{"formula": "O vacancy occupied by a single H atom in amorphous In-Ga-Mg-O (In:Ga:Mg = 1:1:1)", "xc": "HISS", "remark": "a learned potential made the glass; not checked against measurements; some of its traps are shallow in r2SCAN, and may ionise in a larger cell", "standard deviation of the (+1/-1) charge transition level over sites [eV]": 0.34, "site-to-site standard deviation of the +1/-1 thermodynamic transition level, allowing any energy-lowering hop in each charge state [eV]": 0.32}